crystal, symmetry, case, functional, result
RuCoNiAl, F-43m, "(110) surface, 6.1 Å film", r²SCAN, "near-Fermi-level density of states (DOS, window half-width ≈ 0.2 eV) 0.752 states/eV per atom; spin polarization P close to the Fermi level -45.18 %; maximum atom-resolved spin moment 1.760 Bohr magnetons"
Pd5Ni, P-3m1, "(10-10) surface, 4.8 Å film", WC, "near-Fermi-level density of states (DOS, window half-width ≈ 0.2 eV) 1.842 states/eV per atom; spin polarization P close to the Fermi level -34.31 %; maximum atom-resolved spin moment 0.957 Bohr magnetons"
hexagonal PdSe(11-20) surface, "P6_3/mmc, no. 194", film thickness 7.6 Å, AM05, "near-Fermi-level density of states (DOS, window half-width ≈ 0.2 eV) 0.707 states/eV per atom"
TiTaC, P3m1, "(11-20) surface, 7.6 Å film", PBEsol, "near-Fermi-level density of states (DOS, window half-width ≈ 0.2 eV) 0.759 states/eV per atom"
trigonal Ti4S4TeSe3, "P3m1, no. 156", "2D slab, 1L", RPBE, "near-Fermi-level density of states (DOS, window half-width ≈ 0.2 eV) 0.273 states/eV per atom"
orthorhombic Ti2Pd3(001) surface, "Cmcm, no. 63", film thickness 4.6 Å, PBE, "near-Fermi-level density of states (DOS, window half-width ≈ 0.2 eV) 0.933 states/eV per atom"
orthorhombic Ta2W2CN3(100) surface, "Imm2, no. 44", film thickness 5.8 Å, r²SCAN, "near-Fermi-level density of states (DOS, window half-width ≈ 0.2 eV) 0.451 states/eV per atom"
orthorhombic TiRuSi(001) surface, "Pnma, no. 62", film thickness 7.2 Å, r²SCAN, "near-Fermi-level density of states (DOS, window half-width ≈ 0.2 eV) 1.005 states/eV per atom"